a-GaZnO (Ga:Zn = 1:1), Ga atom (bonded to 4 O; 3.55 Å from the defect) at an O vacancy with one H 3.9 Å away (charge -1; as H on metal; the missing O was bonded to 3 Ga; the metals nearest to the vacant site are Ga at 1.3 Å, Ga at 1.5 Å, Zn at 1.8 Å, Zn at 3.2 Å and Zn at 3.3 Å)
functional: LAK on r2SCAN geometries
remark: such values missed their lab check; a learned potential made the glass; metals trap two of the electrons
quadrupole coupling C_Q of ⁷¹Ga: 16.2 MHz

amorphous Ga-Zn oxide (Ga:Zn = 5:1), Ga atom (bonded to 6 O; 3.78 Å from the defect) at interstitial H (charge -1; as a hydroxyl; nearest metals Ga at 2.3 Å, Ga at 2.4 Å, Ga at 2.6 Å, Zn at 2.7 Å and Ga at 3.1 Å)
functional: LAK on r2SCAN geometries
remark: such values missed their lab check; a learned potential made the glass; metals trap two of the electrons
quadrupole coupling C_Q of ⁷¹Ga: -16.7 MHz

a-InGaO (In:Ga = 1:5), Ga atom (neighbours O at 1.82, 1.86 and 2.01 Å; H at 1.52 Å; nearest metal Ga at 2.97 Å; 1.52 Å from the defect) at interstitial H (charge -1; as H on metal; nearest metals Ga at 1.5 Å, Ga at 2.2 Å, Ga at 2.6 Å, Ga at 3.2 Å and Ga at 3.3 Å)
functional: DFT-r2SCAN
remark: such values missed their lab check; a learned potential made the glass; usually not the lowest form at this charge
quadrupole coupling C_Q of ⁷¹Ga: 33.7 MHz
field-gradient asymmetry η: 0.59

amorphous In-Ga-Zn oxide (In:Ga:Zn = 1:4:1), Ga atom (bonded to 4 O; 4.00 Å from the defect) at interstitial H (charge -1; as H on metal; nearest metals In at 1.9 Å, In at 2.1 Å, Ga at 2.8 Å, In at 3.0 Å and Ga at 3.0 Å)
functional: DFT-r2SCAN
remark: such values missed their lab check; a learned potential made the glass; usually not the lowest form at this charge
quadrupole coupling C_Q of ⁷¹Ga: 14.6 MHz
field-gradient asymmetry η: 0.39

amorphous InGaZnO4 of low density (5.24 g/cm³), Ga atom (bonded to 4 O; 3.66 Å from the defect) at interstitial H (charge -1; as a hydroxyl; nearest metals Zn at 2.5 Å, Zn at 2.6 Å, In at 2.8 Å, Ga at 2.9 Å and Zn at 3.1 Å)
functional: DFT-r2SCAN
remark: such values missed their lab check; a learned potential made the glass; the structure isn't a minimum in HSE06; metals trap two of the electrons, and in HSE06 such forms are almost never as stable as charge +1
quadrupole coupling C_Q of ⁷¹Ga: 21.4 MHz
field-gradient asymmetry η: 0.70

amorphous Ga-Zn oxide (Ga:Zn = 1:5), Ga atom (neighbours O at 1.83, 1.84, 1.85 and 1.90 Å; nearest metal Zn at 2.73 Å; 3.41 Å from the defect) at interstitial H (charge +1; as a hydroxyl; nearest metals Zn at 2.5 Å, Zn at 2.5 Å, Zn at 2.6 Å, Zn at 2.8 Å and Zn at 2.9 Å)
functional: LAK on r2SCAN geometries
remark: such values missed their lab check; a learned potential made the glass; includes a lasting rearrangement of the glass
quadrupole coupling C_Q of ⁷¹Ga: 18.0 MHz
field-gradient asymmetry η: 0.44

amorphous indium gallium zinc oxide with an atomic ratio of In:Ga:Zn = 2:1:2, Ga atom (neighbours O at 1.85, 1.85 and 1.86 Å; H at 1.61 Å; nearest metal In at 3.03 Å; 1.61 Å from the defect) at an O vacancy holding one H (charge +1; as H on metal; the missing O was bonded to 2 Ga and 1 Zn; nearest metals Ga at 1.7 Å, Zn at 2.1 Å, Ga at 2.8 Å, Zn at 2.9 Å and In at 3.4 Å)
functional: DFT-r2SCAN
remark: such values missed their lab check; a learned potential made the glass; includes a lasting rearrangement of the glass
quadrupole coupling C_Q of ⁷¹Ga: -7.4 MHz
field-gradient asymmetry η: 0.63

a-GaZnO (Ga:Zn = 2:1), Ga atom (bonded to 4 O; 3.34 Å from the defect) at an O vacancy holding one H (charge -1; as H on metal; the missing O was bonded to 2 Ga and 2 Zn; nearest metals Ga at 1.8 Å, Zn at 2.1 Å, Zn at 2.1 Å, Ga at 2.4 Å and Ga at 3.3 Å)
functional: DFT-r2SCAN
remark: such values missed their lab check; a learned potential made the glass; metals trap two of the electrons; includes a lasting rearrangement of the glass
quadrupole coupling C_Q of ⁷¹Ga: 22.0 MHz
field-gradient asymmetry η: 0.34

amorphous indium gallium zinc oxide with an atomic ratio of In:Ga:Zn = 1:3:2, Ga atom (bonded to 4 O; 3.67 Å from the defect) at an O vacancy holding one H (charge +1; as H on metal; the missing O was bonded to 2 Ga and 2 Zn; nearest metals Zn at 1.7 Å, Ga at 1.9 Å, Ga at 2.3 Å, Zn at 2.4 Å and Ga at 3.4 Å)
functional: HSE06 on r2SCAN geometries
remark: such values missed their lab check; a learned potential made the glass
quadrupole coupling C_Q of ⁷¹Ga: -15.1 MHz

a-InGaO (In:Ga = 1:2), Ga atom (bonded to 4 O at 1.82 to 1.98 Å), defect-free, quenched sample 7
functional: LAK on r2SCAN geometries
remark: such values missed their lab check; a learned potential made the glass
quadrupole coupling C_Q of ⁷¹Ga: -14.8 MHz

amorphous indium gallium zinc oxide with an atomic ratio of In:Ga:Zn = 2:3:1, Ga atom (bonded to 5 O; to 4 O without the defect; 2.54 Å from the defect) at interstitial H (charge -1; as a hydroxyl; nearest metals Ga at 2.5 Å, In at 2.6 Å, In at 2.7 Å, In at 3.0 Å and In at 3.2 Å)
functional: DFT-r2SCAN
remark: such values missed their lab check; a learned potential made the glass; it may ionize in a larger cell; metals trap two of the electrons, and in HSE06 such forms are almost never as stable as charge +1
quadrupole coupling C_Q of ⁷¹Ga: 23.9 MHz
field-gradient asymmetry η: 0.49

amorphous indium gallium zinc oxide with an atomic ratio of In:Ga:Zn = 5:1:3, Ga atom (bonded to 5 O; 3.48 Å from the defect) at an O vacancy holding two H (charge 0; as two H on metals; the missing O was bonded to 2 In and 2 Zn; nearest metals In at 2.1 Å, Zn at 2.3 Å, In at 2.4 Å, Zn at 2.6 Å and Zn at 3.7 Å)
functional: DFT-r2SCAN
remark: such values missed their lab check; a learned potential made the glass
quadrupole coupling C_Q of ⁷¹Ga: 9.1 MHz
field-gradient asymmetry η: 0.85

amorphous In-Ga-Zn oxide (In:Ga:Zn = 1:1:2), Ga atom (bonded to 4 O; 3.35 Å from the defect) at an O vacancy (charge +2; the missing O was bonded to 2 In and 2 Zn; nearest metals Zn at 1.8 Å, In at 2.3 Å, In at 2.3 Å, Zn at 2.8 Å and Ga at 3.3 Å)
functional: HSE06 on r2SCAN geometries
remark: such values missed their lab check; a learned potential made the glass; the sign means little, as η is near 1
quadrupole coupling C_Q of ⁷¹Ga: 19.9 MHz

amorphous indium gallium zinc oxide with an atomic ratio of In:Ga:Zn = 2:1:3, Ga atom (bonded to 4 O at 1.82 to 1.88 Å), defect-free, quenched sample 7
functional: r2SCAN with semicore states
remark: such values missed their lab check; a learned potential made the glass
quadrupole coupling C_Q of ⁷¹Ga: -6.9 MHz

am-Ga2O3, Ga atom (bonded to 5 O at 1.86 to 2.19 Å), defect-free, quenched sample 6
functional: LAK on r2SCAN geometries
remark: such values missed their lab check; a learned potential made the glass
quadrupole coupling C_Q of ⁷¹Ga: 9.4 MHz

amorphous indium gallium zinc oxide with an atomic ratio of In:Ga:Zn = 2:1:1, Ga atom (bonded to 4 O and 1 H; to 5 O without the defect; 1.77 Å from the defect) at an O vacancy holding one H (charge +1; as H on metal; the missing O was bonded to 1 In, 2 Ga and 1 Zn; nearest metals Ga at 1.8 Å, Zn at 1.8 Å, In at 2.2 Å, Ga at 2.9 Å and In at 3.7 Å)
functional: DFT-r2SCAN
remark: such values missed their lab check; a learned potential made the glass
quadrupole coupling C_Q of ⁷¹Ga: 32.6 MHz
field-gradient asymmetry η: 0.35

a-InGaO (In:Ga = 1:1), Ga atom (bonded to 6 O; to 5 O without the defect; 2.32 Å from the defect) at interstitial H (charge -1; as a hydroxyl; nearest metals Ga at 2.3 Å, In at 2.6 Å, In at 2.7 Å, Ga at 2.7 Å and Ga at 2.7 Å)
functional: HSE06 on r2SCAN geometries
remark: such values missed their lab check; a learned potential made the glass; metals trap two of the electrons, and in HSE06 such forms are almost never as stable as charge +1; includes a lasting rearrangement of the glass; the sign means little, as η is near 1
quadrupole coupling C_Q of ⁷¹Ga: 12.9 MHz

a-InGaO (In:Ga = 2:1), Ga atom (neighbours O at 1.80, 1.84, 1.87 and 1.94 Å; nearest metal Ga at 2.80 Å; 3.7 Å from the defect) at interstitial H (charge +1; as a hydroxyl; nearest metals Ga at 2.5 Å, In at 2.7 Å, In at 2.8 Å, Ga at 3.1 Å and In at 3.1 Å)
functional: LAK on r2SCAN geometries
remark: such values missed their lab check; a learned potential made the glass; includes a lasting rearrangement of the glass
quadrupole coupling C_Q of ⁷¹Ga: 17.9 MHz
field-gradient asymmetry η: 0.75

amorphous indium gallium zinc oxide with an atomic ratio of In:Ga:Zn = 3:2:1, Ga atom (bonded to 4 O; 3.85 Å from the defect) at interstitial H (charge -1; as a hydroxyl; nearest metals Ga at 2.3 Å, Ga at 2.6 Å, Zn at 2.6 Å, Ga at 2.7 Å and In at 2.9 Å)
functional: HSE06 on r2SCAN geometries
remark: such values missed their lab check; a learned potential made the glass; it may ionize in a larger cell; metals trap two of the electrons, and in HSE06 such forms are almost never as stable as charge +1
quadrupole coupling C_Q of ⁷¹Ga: 12.1 MHz